Crystal & Symmetry & Case & Theory & Migration barrier for Li by vacancies [eV] \\
\hline
hexagonal CdLiBO$_3$ & - & ion: Li, by: vacancy, directions: 1 & r2SCAN (on a learned potential's structures, which DFT didn't relax again where its forces were small, with any size correction from that potential's own relaxations) & 0.59 \\
BeLi$_2$SiS$_4$ & I-4 & ion: Li, by: vacancy, directions: 1 & r2SCAN (on a learned potential's structures, which DFT didn't relax again where its forces were small, with any size correction from that potential's own relaxations) & 0.28 \\